crystal; space group; case; theory; remark; result
Mg,W-codoped polar orthorhombic ZrO₂ (Pca2₁) with 6.25% Mg and 6.25% W on the cation sites; -; zero external stress, single Zr₂₈Mg₂W₂O₆₄ SQS cell, concerted ferroelectric switching by O migration across the cation layers via Pbcm; r2SCAN+rVV10; not checked against measurements; "polarisation switching barrier 116.2 meV per formula unit; energy of the switched state relative to the initial state, with the dopant sites unchanged 2.2 meV per formula unit; half of the polarisation reversal 2P_s along the c-axis 68.5 μC cm⁻²"
Ni(111) with 4.8 Cl per nm² on its terrace; -; etch step *NiCl + *Cl → NiCl2(g) (the Ni is an adatom, and takes Cl from the terrace), 0.83 nm² cell; r2SCAN+rVV10; "not checked against measurements; another form of the site takes a further ligand with no barrier; the open-shell product is less sure"; reaction energy to the separated products 2.69 eV
θ-Al₂O₃; -; F-N pair (F_O–N_O), charge +1, spin 1/2, on the O site with 3 Al at a mean 1.83 Å and the O site with 3 Al at a mean 1.79 Å, about C1 symmetry, nucleus: O with 3 Al at 1.76 to 1.89 Å, 2.72 Å from the atom with the most spin; HSE06; -; "smallest-magnitude principal value of the ¹⁷O hyperfine tensor 0.48 MHz; ¹⁷O A-tensor eigenvalue of intermediate magnitude 0.51 MHz; oxygen-17 hyperfine interaction tensor eigenvalue farthest from zero -7.85 MHz; A_iso^core(¹⁷O) 1.97 MHz"
HfSiO4; I41/amd; Pt on Si's site; r2SCAN; -; "QTAIM charge of the Pt atom with the defect in the +1 charge state 1.67 e; QTAIM charge of the Pt atom with the defect in the 0 charge state 1.45 e; QTAIM charge of the Pt atom with the defect in the -1 charge state 1.19 e; QTAIM charge of the Pt atom with the defect in the -2 charge state 0.85 e; QTAIM charge of the Pt atom with the defect in the -4 charge state 0.07 e"
chlorinated monoclinic HfO₂(1̄11) with 2.3 terminal and 6.9 bridging Cl per nm²; -; one impact of a neutral 50 eV Ar atom, perpendicular impact on a slab at 0 K, lateral offsets of 0.48 Å from Cl lying 1.1 Å above the uppermost host atom and 1.72 Å from Hf lying 0.6 Å below it, depth positive below that atom; r2SCAN molecular dynamics; one trajectory, not a mean; instantaneous slab kinetic energy (t = 366.5 fs) 12.93 eV
WSi₂; I4/mmm; unsupported 1.14-nm-thick nanosheet with (110) faces, made, 5 atomic layers thick, top surface covered by an ordered oxygen overlayer at 5.6 atoms nm⁻², T = 300 K, current ∥ [11̄1̄], from atomic-sphere projections; r2SCAN; -; "fraction of the ballistic conductance carried by the adsorbed O atoms 1.6 %; G_layer/G_total (ballistic, layer 1 from the top, W/Si) 21.5 %; G_layer/G_total (ballistic, layer 2 from the top, W/Si) 14.6 %; G_layer/G_total (ballistic, layer 3 from the top, W/Si) 12.1 %; G_layer/G_total (ballistic, layer 4 from the top, W/Si) 11.6 %; G_layer/G_total (ballistic, layer 5 from the top, W/Si) 38.5 %"
a Ga vacancy near the interface of Al2O3 on Ga-terminated GaAs(001); -; 0.8 Å into the GaAs from interface 1, the upper cation-terminated (001) face of GaAs against Al2O3, at a site bonded to 2 As + 2 O; TASK; "one site in one model; the same calculation in HSE06 missed its lab check"; "-1/-2 CTL relative to the GaAs VBM 1.11 eV; -2/-3 CTL relative to the GaAs VBM 1.19 eV"
RuTi; Pm3̄m; Ge atom occupying a Ti lattice site, element-rich limits at μi = μi(pure element) or where a vacancy formation energy reaches zero, other compounds neglected; r2SCAN; not checked against measurements; "dissolution energy of Ge from bulk Ge (Ru-rich) -1.19 eV; dissolution energy of Ge from bulk Ge (Ti-rich) 0.51 eV"
non-crystalline ZrSiO₄; -; one Ar atom, at one cell's bottleneck, in a ring of 1 Zr, 6 Si and 7 O atoms, centred 1.68 Å from the nearest atom of the undisturbed glass, closest contact Ar to O 2.60 Å, at the transition state; r2SCAN+rVV10; a learned potential made the glass; "net Bader charge of the argon atom -0.01 e; maximum atomic displacement of the glass 0.95 Å; E_strain (glass) 0.88 eV"
Si₂Cl₆(ads) → SiCl₂SiCl₃(ads) + Cl(ads) on Si-terminated Mo₅Si₃(110); -; -; rev-vdW-DF2; -; "dTS(Si-Cl), breaking bond 2.22 Å; rigid-slab imaginary frequency at the first-order saddle point, given as a positive number 30 cm-1; net Bader charge of the adsorbate at the transition state -0.29 e; E_ZPE(TS) − E_ZPE(IS) -0.02 eV"
amorphous phase of In-Ga-Zn-O with 1:1:2 cation stoichiometry; -; "In atom (bonded to 5 O; 3.92 Å from the defect) at interstitial H (charge -1; as a hydroxyl; nearest metals Zn at 2.5 Å, Zn at 2.6 Å, Ga at 2.7 Å, In at 2.9 Å and Zn at 3.0 Å)"; LAK on r2SCAN geometries; "such values missed their lab check, which had only other elements; a learned potential made the glass; metals trap two of the electrons, and in HSE06 such forms are almost never as stable as charge +1; includes a lasting rearrangement of the glass; the sign means little, as η is near 1"; ¹¹⁵In NQCC (C_Q) -289 MHz
Ag_Si substitutional defect at the (011) twin boundary in MnP-type NiSi; -; solute coverage of one atom per 0.66 nm²; r2SCAN; not checked against measurements; "effect of solute on work of separation, per solute atom, Rice-Wang (positive = cohesion-enhancing, negative = embrittling), ground-state solute site on either fracture surface -1.12 eV; work of separation with solute minus that without, per area (solute at the most stable site of either fracture surface) -0.27 J m⁻²; free-surface segregation energy ΔE_seg^FS in NiSi, relative to the solute on a substitutional bulk site, for the most stable site on either fracture surface (negative = segregation favored) -1.05 eV"
amorphous ternary oxide containing indium and zinc in a mole ratio of 1 to 5; -; "O atom (bonded to 1 In and 3 Zn; 3.64 Å from the defect) at an O vacancy (charge 0; the missing O was bonded to 1 In and 3 Zn; nearest metals Zn at 1.5 Å, Zn at 2.0 Å, Zn at 2.4 Å, In at 2.5 Å and Zn at 3.1 Å)"; r2SCAN; "such values missed their lab check; a learned potential made the glass"; "¹⁷O quadrupolar coupling constant C_Q -2.69 MHz; quadrupolar asymmetry parameter ηQ 0.29"
IrAl; Pm-3m; He trapped at a vacancy of Al, He next to 8 Ir and 6 Al; r2SCAN; the real crystal is probably full of vacancies, unlike this ideal one; "smallest ħω of the three localized He modes in a rigid host lattice 67 meV; He LVM energy (middle of 3 modes, fixed host) 67 meV; highest He vibrational frequency ħω in the rigid-lattice approximation 67 meV"
a free-standing (0001) film of 2 cation layers cut from wurtzite (P63mc) AlN; -; 2×2 cell, with 3 × (OH⁻ added on the positive face and H⁺ added on the negative face) per 33 Å² cell; r2SCAN+rVV10; "not checked against measurements; it may have no barrier to the lower form; rough, as the bare film leaves this phase; only metastable"; reaction energy ΔE per +/− charge pair deposited on the surfaces of the adsorbate-free slab, with H₂O as reactant (negative if downhill) -2.025 eV
hydroxylated α-cristobalite SiO₂(101) (single silanols, 4.9 OH/nm²); -; "band of the C-C stretch of CH3 bonded to C (mixed with the C-C stretch of CH2 bonded to C and Si; one mode per cell) at the reacting site after the step O-H* + Si(nPr)Cl3 → O-Si(nPr)Cl2* + HCl, in-plane cell area of 1.6 nm²"; PBEsol; the product may have lower forms; mean length of the bonds involved in the stretch 1.521 Å
Si(100)-(2×1):H (one H per dimer atom); -; reaction Si-H* + AlMeCl2 → Si-AlCl2* + CH4 (ligand exchange on a hydrogen-ended surface), in-plane supercell area of 1.18 nm²; transition-state theory on HSE06-D3(BJ)//r2SCAN+rVV10 with a ωB97M-V cluster correction; not checked against measurements; "log10 reaction rate (s⁻¹ per free site, from the gas, 1 Torr, 100 °C) -12.1; log10 reaction rate (s⁻¹ per free site, from the gas, 1 Torr, 200 °C) -9.3; log10 reaction rate (s⁻¹ per free site, from the gas, 1 Torr, 300 °C) -7.4; log10 reaction rate (s⁻¹ per free site, from the gas, 1 Torr, 400 °C) -6.1; base-10 logarithm of the forward reaction rate constant (s⁻¹) from the adsorbed complex at 100 °C -9.7; base-10 logarithm of the forward reaction rate constant (s⁻¹) from the adsorbed complex at 200 °C -5.1"
amorphous ternary oxide containing indium and zinc in a mole ratio of 1 to 2; -; "Zn atom (bonded to 4 O; 2.11 Å from the defect) at an O vacancy (charge 0; the missing O was bonded to 2 In and 2 Zn; nearest metals Zn at 2.1 Å, Zn at 2.2 Å, In at 2.3 Å, In at 2.6 Å and Zn at 3.3 Å)"; r2SCAN; "such values missed their lab check; a learned potential made the glass; the sign means little, as η is near 1"; "⁶⁷Zn NMR quadrupolar coupling parameter C_Q -23.7 MHz; quadrupolar asymmetry parameter ηQ 0.93"
Li atom inserted into amorphous GeS₂; -; net charge +1, mean of the cells; DD-PBE0 on r2SCAN geometries; "not checked against measurements; a learned potential made the glass; the guest binds to a flaw of the glass in some cells"; barrier for 10 Å migration out of its deepest site 0.39 eV
β-Si₃N₄(0001) slab capped with 6.0 NH₂/nm² and 6.0 NH/nm²; -; etch step (*N)2(*NH)Si(OCH3) + HCl(g) → (*N)2(*NH)SiCl + CH3OH(g) (HCl replacing OCH3), simulation cell of 1.50 nm²; RPBE//r2SCAN+rVV10; "r2SCAN+rVV10 missed its lab check on barriers; a higher saddle may lie on the way; the saddle may be that of another motion"; "barrier height relative to the separated reactants 1.37 eV; backward activation energy Ea,b (adsorbed products as reference) 1.57 eV"
amorphous phase of In-Ga-Zn-O with 3:2:1 cation stoichiometry; -; O atom (bonded to 3 In and 1 Zn at 2.04 to 2.30 Å), quenched sample no. 3, free of defects; LAK on r2SCAN geometries; "such values missed their lab check; a learned potential made the glass"; ¹⁷O quadrupolar coupling constant C_Q -2.12 MHz
substitution step from [WO(OH)₃(H₂O)₂] + H₃PO₄ to [WO(H₂PO₄)(OH)₂(H₂O)₂] + H₂O in water; -; ligand, in any protonation state: phosphate; LC-ωPBE-D3(BJ)/SMD//B3LYP-D4 with no outer waters; not checked against measurements, and ωB97M-V/SMD's mean absolute error on binding constants is 9.3 log units; log Keq at 25 °C 7.6
hydrogen interstitial defect in a-In-Sn-O, In/Sn = 1/1; -; EF = E_CBM, μ = ½E(H₂); r2SCAN; "a learned potential made the glass; not checked against measurements"; "σ of the defect formation energy E^f over all sampled sites for q = +1 0.21 eV; standard deviation σ of the site-resolved formation energies at charge -1 (hydridic H only at charge -1) 0.33 eV"
clean Ta(110); -; ordered monolayer of the phosphonic acid C11H25O3P (R-PO(OH)2 → RPO3H* + ½ H2, R = undecyl), coverage 3.72 molecules nm⁻², 2 per surface cell; BEEF-vdW on rev-vdW-DF2 geometries; "this kind of calculation missed its lab check; such changes were mostly too negative"; ΔWF upon coating -2.30 eV
Mo((CH3)3CN)2Cl2 adsorbed on Mo(110) precovered with 9.1 CO per nm²; -; in-plane cell area 1.75 nm²; optB88-vdW//rev-vdW-DF2; "the same calculation in rev-vdW-DF2 missed its lab check on clean surfaces; the surface itself rearranges; the layer rearranges into a higher form than its reference, and a lower one may exist; it may split as it lands; a ligand has nearly left the adsorbed molecule; an adsorbed state may be short-lived"; change in E_ads with respect to the pristine surface (positive = less strongly bound) 3.05 eV
cyclo[CH(O)CHCH₂CH₂CHCH] surface species on iridium (100); -; -; RPBE//rev-vdW-DF2; the same calculation in rev-vdW-DF2 missed its lab check; E_f [H₂O(g)/CH₄(g)/H₂(g) reference] 7.08 eV
non-crystalline GeS₂; -; one N2 molecule; transition-state theory on PBE0-D3(BJ) on r2SCAN+rVV10 geometries; "not checked against measurements; a learned potential made the glass; uncertain by an order of magnitude or more; a real film may be far more permeable; in some cells the top is approximate, as no saddle converged, or one of the path's saddles is unconfirmed, so the barrier may be too low, or the energy may include a settling of the glass"; "decadic logarithm of the gas permeability coefficient in mol/(m s Pa), low-concentration limit, 25 °C, median of 5 model cells -22.1; decadic logarithm of the gas permeability coefficient in mol/(m s Pa), low-concentration limit, 200 °C, median of 5 model cells -19.4; decadic logarithm of the gas permeability coefficient in mol/(m s Pa), low-concentration limit, 400 °C, median of 5 model cells -17.9"
T-phase (P42/nmc) Hf₀.₅Zr₀.₅O₂ (112) film with 8 layers of metal ions and vacuum on both sides; -; indices based on a 3.6 × 3.6 × 5.2 Å unit cell, alternating Hf/Zr layers, 1 substitution(s) of 2 F for one O per 37 Å² on each side; r2SCAN+rVV10; "not checked against measurements; it may have no barrier to the lower form; only metastable; the k-mesh can miss a band edge"; "ionization energy (IE) on the side with the higher vacuum energy 8.62 eV; IP (surface with the lower vacuum level) 8.40 eV; electron affinity χ on the side with the higher vacuum level 4.15 eV; EA (lower-vacuum-level face) 3.93 eV; theoretical energy band gap (counting any surface states) 4.5 eV"
amorphous ternary oxide containing gallium and zinc in a mole ratio of 2 to 1; -; O atom (bonded to 2 Ga and 1 Zn at 1.86 to 1.99 Å), quenched sample no. 5, free of defects; r2SCAN with semicore states; "such values missed their lab check; a learned potential made the glass"; ¹⁷O quadrupolar coupling constant C_Q 3.39 MHz
gaseous Hf(NiPr2)(OMe)3; -; name: (diisopropylamido)trimethoxohafnium; ωB97M-V//ωB97X-D3(BJ); -; ΔE_relax (cation, neutral geometry → cation geometry) -0.56 eV
an O vacancy with added H near the interface of amorphous Al2O3 on ZnO(11-20); -; 0.5 Å into the ZnO from interface 1; r2SCAN; "one site in one model; not checked against measurements"; "hydrogen binding energy (positive when bound, relative to the free atom) for a charge-conserving reaction at q = +1 3.58 eV; binding energy relative to an isolated H atom with the Fermi level at the conduction band minimum of ZnO (positive = bound) 3.29 eV"
reaction 40/13 ZrAl3(s) + Zr(N(CH3)2)4(g) → 17/13 Al4C3(s) + 4 AlN(s) + 53/13 ZrC(s) + 12 H2(g); -; -; optB88-vdW//rev-vdW-DF2; this method missed its lab check, putting depositions too far uphill; "ΔE_elec of reaction -12.06 eV; Gibbs free energy change at 200 °C for gaseous reactants and products each at 1 bar -19.90 eV; Gibbs free energy change at 300 °C for gaseous reactants and products each at 1 bar -20.97 eV; Gibbs free energy change at 400 °C for gaseous reactants and products each at 1 bar -22.07 eV"